r2SCAN+SOC gives Cu_i^0 in AgBiCa (space group Cmc21) (24 atoms per supercell, pure elements as reference) (remark: doubtful: it includes the strain energy of another functional's geometry) a ΔEf of 1.59 eV.